{"compound": "hexagonal Sm(0001)/tetragonal Ni2B(110) junction", "method": "r2SCAN+rVV10", "work of separation (WoS) [J/m2]": 4.05, "d_min (film–substrate) [Å]": 2.56, "Φ(Sm) − Φ(Ni2B) [eV]": -1.35}
{"compound": "P4/mcc TaTe4(100) on P-4m2 InGaSb2(100) [zincblende (110)]", "method": "r2SCAN+rVV10", "remark": "this method failed a lab check: work of separation", "work of separation (WoS) [J/m2]": 0.455}